compound  symmetry  theory  remark  highest zone-center phonon [cm⁻¹]
In6AsN5  P31m  SevenNet-l3i5 (machine-learned potential)  without LO-TO splitting  499